{"formula": "freestanding (101)-oriented tetragonal Hf₀.₅Zr₀.₅O₂ (P42/nmc) thin film with a thickness of 6 cation layers", "case": "indexed on a 3.6 × 3.6 × 5.2 Å cell, Hf and Zr in alternate planes, with 2 H2O taken up on each face, doped with 1 Ti for Hf per 45 Å² cell, dopants in the second cation layer at the face with the higher vacuum level before doping", "xc": "r²SCAN+rVV10", "remark": "this method missed its lab check; the doped film is only metastable with the dopants in the middle", "E_seg (vs. middle of the film, negative = favorable) [eV per Ti]": -0.169}